Computed values

r2SCAN gives Cu2Ga2La (space group I4/mmm) an enthalpy of formation of -0.5 eV atom⁻¹. r2SCAN predicts that CuGa2NiY (space group I-4m2) has an enthalpy of formation of -0.5 eV atom⁻¹. r2SCAN+rVV10 predicts that As4Ba8Br3Cl (space group R-3m) has an enthalpy of formation of -1.9 eV atom⁻¹. r2SCAN predicts that Ce3NiS6 (space group Cmc21) has an enthalpy of formation of -1.9 eV atom⁻¹.